Simulation summary

With r2SCAN, we obtain for S diffusion along the coincidence interface of Ru(0001) with Si-terminated 3C-SiC(111) (matched at 4:3 surface cells, rotated by 30°, SiC strained by 1.4% and 1.4%) (remark: this method missed its lab check; an idealized interface) a migration barrier of the pair of substitutional S and a vacancy on Ru sites (along [2-1-10]) of 1.56 eV, a migration barrier of the pair of substitutional S and a vacancy on Ru sites (along [01-10]) of 1.56 eV, a migration barrier of the S interstitial or interstitialcy (along [2-1-10]) of 0.81 eV and a migration barrier of the S interstitial or interstitialcy (along [01-10]) of 0.81 eV.